ZrTi3As2 in I4mm by DFT (r2SCAN) → modulus of rigidity (G) 71.4 GPa, Young's modulus (Y) 184 GPa, Poisson ratio 0.29, theoretical density 6.31 g/cc, incompressibility K 143 GPa, universal anisotropy factor AU 0.59
C10H8Cl2N2S2Sn in C2/c by r²SCAN+rVV10 → zz component of the S electric-field-gradient tensor in its principal axis system 17.9 ×10²¹ V/m², asymmetry parameter of the electric field gradient at S 0.72, magnitude of the S quadrupole coupling constant 30.0 MHz, highest nuclear quadrupole resonance frequency of sulfur 16.3 MHz, zz component of the Cl electric-field-gradient tensor in its principal axis system 17.5 ×10²¹ V/m², asymmetry parameter of the electric field gradient at Cl 0.02
K₂Ag₂PuSe₄ in C2/m by r²SCAN+rVV10 → electron effective mass along b 3.0 m0, electron effective mass along [100] 12 m0
HfAu6Al in C2/m by DFT (r2SCAN) → ⟨ε2^inter⟩ (800–2500 nm) 46
C₁₁H₈N₃NiS₄ in P-1 by r²SCAN+rVV10 shifted to the HSE06 gap → refractive index n for 589 nm light polarised at 49° to the c axis 0.77, refractive index n for 589 nm light polarised at 46° to the c axis 1.26, refractive index n at 40° from [100] (λ = 589 nm) 1.83
Cs3La3CeS8 in R-3m by r²SCAN+rVV10 shifted to the HSE06 gap → refractive index at 589 nm (E ⊥ c) 2.29, refractive index along the c axis at 589 nm 2.09
Rb₂GeBr₄ in I4/mmm by r²SCAN with spin–orbit coupling → VB spin splitting 0.00 meV, valence-band spin-splitting constant 0.00 eV Å, spin splitting of the conduction band 0.00 meV, conduction-band spin-splitting coefficient α 0.00 eV Å
ThCd₃ in P6₃/mmc by DFT (r2SCAN) → ⟨V_Bader⟩(Th) 26.1 Å³, ⟨V_Bader⟩(Cd) 24.4 Å³